Computed values

We ran PBE0-D4//rev-vdW-DF2 on solid Mo(C5H12N2S)(CO)5 (C5H12N2S has SMILES CN(C)C(=S)N(C)C) (molecular crystal, space group P21/c, 4 formula units per primitive cell) (remark: the same calculation in rev-vdW-DF2 missed its lab check on differences between like compounds; melting and decomposition are ignored; this method overstates metal-organics' vapor pressures, on average over tenfold) and found that its log₁₀(P_sat/Pa) at 25 °C is -1.4, its log₁₀(P_sat/Pa) at 75 °C is 1.5, its log₁₀(P_sat/Pa) at 125 °C is 3.6, its log₁₀(P_sat/Pa) at 175 °C is 5.2 and its temperature at which the vapour pressure of the solid reaches 1 Torr is 362 K. We ran ωB97M-V//ωB97X-D3(BJ) on dissociative electron capture by gaseous VS₂ to give VS + S⁻ (remark: not checked against measurements; unsure, as CCSD(T) disagrees) and found that its thermodynamic threshold (T = 0 K) is 1.68 eV. We ran ωB97M(2) with measured sublimation enthalpies and rev-vdW-DF2's formation energy of the solid on the reaction Co(tmeda)Cl2(g) + 2 SiH3N(CH3)2(g) → CoSi2(s) + tmeda(g) + 2 HN(CH3)2(g) + H2(g) + 2 HCl(g) (tmeda: tetramethylethylenediamine) (remark: the same calculation in ωB97M-V missed its lab check) and found that its ΔHr at 298 K is 0.45 eV. We ran r²SCAN on O solute occupying an interstice in the Σ3 (111)/[11̄0] symmetric tilt GB of bcc Mo (one O atom per 0.17 nm² of boundary, pulled along its normal at 0 K with the lateral lattice held, 30-site bicrystal 4.5 Å across at its narrowest with boundaries 14 Å apart, strain counted from the clean bicrystal's length) and found that its distance between the Mo-O neighbours that the load stretches most (at 0% strain) is 2.20 Å, its radius of the largest empty sphere between nuclei at 0% strain is 1.9 Å, its radius of the largest empty sphere between nuclei at 12% strain is 2.4 Å and its largest lateral slip between neighbouring atoms (at 12% strain) is 1.9 Å.